| Crystal | System | Functional | Remark | Shortest nonbonded distance from adsorbate H to surface O [Å] |
|---|---|---|---|---|
| tricarbonyl(2,3-dimethylbutadiene)ruthenium adsorbed on amorphous SiO2 with 2.1 OSiMe3 and 2.1 OH per nm² | associative (non-dissociative) adsorption at 0.69 nm⁻² | r²SCAN+rVV10 | one small patch, and a learned potential made the glass; the surface is metastable, as it has a lower form | 2.52 |